Calculated properties

DFT (PBE) predicts that a (100)-oriented surface of β-gallium sesquioxide (film thickness 17.9 Å) has an IP of 7.13 eV.